Calculated properties

1. SrV2O6 [C2/m], Si_V: r²SCAN with HSE06 band edges (remark: The perfect crystal gains by a distortion that a defect or a carrier set off in another calculation, so it is probably unstable at 0 K, and these numbers are for the undistorted form) (+/2+) charge transition level above the VBM 0.76 eV